α-PdBi2 (C2/m): theory against experiment

Band gap: calculated: DFT (LDA) 0.00 eV; DFT (PBE) 0.00 eV; DFT (PBEsol) 0.00 eV; DFT (r2SCAN) 0.00 eV; PW91 0.00 eV; r2SCAN+rVV10 0.00 eV | measured: 0 eV (α, a metal, no gap)
Superconducting temperature: calculated: r2SCAN, by Allen and Dynes formula 1.1 K; PBEsol with spin–orbit coupling, by McMillan's formula 0.69 K; DFT (r2SCAN) 0.99 K; PBEsol with spin–orbit coupling 0.61 K; PBEsol with spin–orbit coupling, by Allen and Dynes formula 0.71 K; r2SCAN, by McMillan's formula 1.1 K | measured: 1.7 K (α)
Density: calculated: DFT (r2SCAN) 11.31 g/cm³; r2SCAN+rVV10 11.56 g/cm³; DFT (PBE) 11.09 g/cm³; DFT (PBEsol) 11.7 g/cm³ | measured: 11.5 g/cm³ (froodite, synthetic, measured); 11.65 g/cm³ (α, X-ray density)